Simulation summary

According to r2SCAN+rVV10, Cs$_2$NpPuSe$_4$ (space group P2/m) has a magnetisation of 0.39 T.

According to r2SCAN+rVV10, CoRhSe4 (space group P2/m) has a mean Bader basin volume (Co) of 10.2 Å³, a mean Bader basin volume (Rh) of 15.2 Å³ and a mean Bader basin volume (Se) of 21.4 Å³.